Computed values

r²SCAN+DMFT at 600 K with a fixed double counting run on Mo6Fe5BeB6 [P21/m], double counting: fixed, bands: r2scan, kelvin: 600 finished: percentage of magnetic-ion-derived states at the poorer edge of the DMFT gap Eg, reported as 0 if Eg is zero or set by a wide band = 0.00 %
r²SCAN run on K₄AgTeS₂ [No. 5], (11-2) surface (remark: may be polar) finished: surface energy per unit area = 0.3 J/m^2
r²SCAN run on lanthanum iron rhodium germanide (La₂Fe₃RhGe₄) [No. 115] finished: total magnetic moment per atom = 0.0 μB per atom
r²SCAN+rVV10 run on Au2Sn2O3 [P-1] finished: total magnetic moment per atom = 0.0 μB per atom